DFT results

SevenNet-0 (machine-learned potential) predicts that Hf2 Nb1 O8 Ti1 (#47) (+2.4% (100) biaxial strain) has a volume of 12.4 Å3/atom.